Calculated properties

CuZnAl2GeSi2BN8 in Pc, Fe on Al's site; derived from HSE06, and from the study of a defect (r²SCAN, against HSE06's band edges); separation of the Fe acceptor level EA from the nearer of EV and EC: 1.76 eV